Calculations on the complex formed by Hf-site Al and Hf-site Si in hafnium dioxide (HfO2) (space group Pca21) (charge 0, spin 1/2, about C1 symmetry, nucleus: O with 1 Si at 1.66 Å and 2 Hf at 2.19 to 2.34 Å, 2.57 Å from the atom with the most spin) with HSE06 (remark: a lower, rearranged state exists; the electron may be partly the host's own) yield a smallest-magnitude principal value of the ¹⁷O hyperfine tensor of -5.03 MHz, an oxygen-17 hyperfine interaction tensor eigenvalue with the middle absolute value of -5.32 MHz, a ¹⁷O A-tensor eigenvalue of largest magnitude of -36.6 MHz and an A_iso^core(¹⁷O) of 8.47 MHz.